First-principles data

The (10-10) surface of wurtzite GaP (P63mc) (13.5 Å film) was studied in r2SCAN (remark: doubtful: it includes the strain energy of another functional's geometry), where its surface energy equals 0.78 J/m2. When GaP (F-43m) is measured, the surface energy is 2 J/m² (single crystal, (111) face, indentation bend fracture).

the NiCu<sub>2</sub>Al (110) surface (F-43m) (10.1 Å thick) was studied in PBE (remark: doubtful: it includes the strain energy of another functional's geometry), where its surface energy equals 1.50 J/m2.

Within PET-OMat-S (machine-learned potential), the CoCuSn<sub>2</sub> (11-20) surface (P-3m1) (8.0 Å thick) is found to have a surface energy of 1.06 J/m2.

the Li<sub>4</sub>PH (001) surface (I4<sub>1</sub>/a) (15.1 Å thick) was studied in MS2 (remark: doubtful: it includes the strain energy of another functional's geometry), where its surface energy equals 0.73 J/m2.

Within PBE, the Mn<sub>2</sub>AlSb (100) surface (P2<sub>1</sub>) (14.8 Å thick) is found to have a surface energy of 0.85 J/m2.

the Ti<sub>2</sub>CN (11-20) surface (P-3m1) (9.0 Å thick) was studied in PBE, where its surface energy equals 2.98 J/m2.

Within PBEsol, the Sc<sub>2</sub>Pt (001) surface (Pnma) (4.1 Å thick) (remark: doubtful: it includes the strain energy of another functional's geometry) is found to have a surface energy of 1.38 J/m2.

Within PBEsol, the (11-20) surface of CdCrSe2 (R3m) (6.2 Å film) is found to have a surface energy of 0.42 J/m2.

the ordered Cd<sub>0.5</sub>Zn<sub>0.5</sub>Te (11-20) surface (P3m1) (4.4 Å thick) was studied in SevenNet-0+D3(BJ) (machine-learned potential), where its surface energy equals 0.30 J/m2.

the titanium nitride (001) surface (8.4 Å thick) was studied in PBE (remark: doubtful: it includes the strain energy of another functional's geometry), where its surface energy equals 1.23 J/m2.

Within PET-OMat-S (machine-learned potential), the vanadium aluminum carbide MAX phase (10-10) surface (10.1 Å thick) is found to have a surface energy of 2.94 J/m2.

Within PBEsol, the (11-20) surface of hcp Al (P63/mmc) (5.7 Å film) (remark: doubtful: it includes the strain energy of another functional's geometry) is found to have a surface energy of 1.06 J/m2. As measured, Al (Fm-3m) has a mean surface energy of 1.08 J/m² (polycrystal).